GeSi3 (Pmmn); hybrid DFT (HSE06); calculated smallest direct gap: 1.316 eV
C$_{10}$H$_{9}$BrClNO$_{2}$ (P2$_{1}$, monoclinic); r2SCAN+D3(BJ); calculated smallest direct gap: 4.165 eV